Simulation summary

V₃Mo₅ (space group P4/mmm, no. 123) / PET-MAD-S 1.6 (machine-learned potential) / isotropic shear modulus μ (Hill approximation): 81.52 GPa / E_VRH: 213.1 GPa / elastic stiffness coefficient c11: 334.6 GPa / elastic stiffness coefficient c12: 104.8 GPa / elastic stiffness coefficient c13: 113.2 GPa / elastic stiffness coefficient c33: 324.3 GPa
RuIrCu (space group P4/nmm, no. 129) / MACE-MPA-0 (machine-learned potential) / isotropic shear modulus μ (Hill approximation): 122.0 GPa / E_VRH: 310.8 GPa / elastic stiffness coefficient c11: 468.4 GPa / elastic stiffness coefficient c12: 117.8 GPa / elastic stiffness coefficient c13: 173.1 GPa / elastic stiffness coefficient c33: 259.5 GPa
Ni5PtAl2 (space group I4/mmm) / PET-OMat-S (machine-learned potential) / isotropic shear modulus μ (Hill approximation): 83.87 GPa / E_VRH: 219.3 GPa / ΔE_mix vs. Pm-3m Ni₃Al and Pm-3m Pt₃Al: -12.77 meV/atom / ν (Hill average): 0.307 / isotropic aggregate V_P: 5.661 km/s / v_t (polycrystal): 2.987 km/s
MgScRhPd (space group F-43m, no. 216) / PET-MAD-S 1.6 (machine-learned potential) / isotropic shear modulus μ (Hill approximation): 42.35 GPa / E_VRH: 113.2 GPa / elastic stiffness coefficient c11: 149.6 GPa / elastic stiffness coefficient c12: 98.69 GPa / elastic stiffness coefficient c44: 59.58 GPa / ν (Hill average): 0.337
V₃N₂ (space group R-3c, no. 167) / PET-OMAD-S (machine-learned potential) / isotropic shear modulus μ (Hill approximation): 106.2 GPa / E_VRH: 281.6 GPa / elastic stiffness coefficient c11: 417.1 GPa / elastic stiffness coefficient c12: 165.7 GPa / elastic stiffness coefficient c13: 221.5 GPa / elastic stiffness coefficient c33: 379.8 GPa
BaHg₂Ga₃ (space group P6/mmm, no. 191) / PET-MAD-S 1.6 (machine-learned potential) / isotropic shear modulus μ (Hill approximation): 12.77 GPa / E_VRH: 34.86 GPa / elastic stiffness coefficient c11: 65.00 GPa / elastic stiffness coefficient c12: 30.09 GPa / elastic stiffness coefficient c13: 35.41 GPa / elastic stiffness coefficient c33: 56.64 GPa
LaLuO₃ (space group P6₃/mmc, no. 194) / SevenNet-l3i5 (machine-learned potential) / isotropic shear modulus μ (Hill approximation): 56.76 GPa / E_VRH: 148.2 GPa / elastic stiffness coefficient c11: 207.0 GPa / elastic stiffness coefficient c12: 106.9 GPa / elastic stiffness coefficient c13: 83.47 GPa / elastic stiffness coefficient c33: 184.4 GPa
Ge₃Si₃C₈ (space group R3m, no. 160) / GGA-PBEsol / isotropic shear modulus μ (Hill approximation): 164.6 GPa / E_VRH: 392.2 GPa / elastic stiffness coefficient c11: 445.3 GPa / elastic stiffness coefficient c12: 120.1 GPa